Calculations on trigonal mercury telluride (HgTe) (P3₂21) with r2SCAN + SOC (remark: The undoped crystal's own electrons and holes change the coefficient by 10 μV/K or more up to 10¹⁸ per cm³ at 600 K and up to 10¹⁹ at 900 K, and the second set's often at heavier doping and lower temperature too. Those values, of which some even have their sign reversed, hang on the gap, and on giving electrons and holes the same relaxation time. r2SCAN usually makes a gap too narrow. HSE06 gives these bands a gap of 0.89 eV) yield an intrinsic Seebeck coefficient along the a axis at room temperature of -459 μV K⁻¹ and a Seebeck coefficient along c at zero doping and T = 300 K of -1037 μV K⁻¹.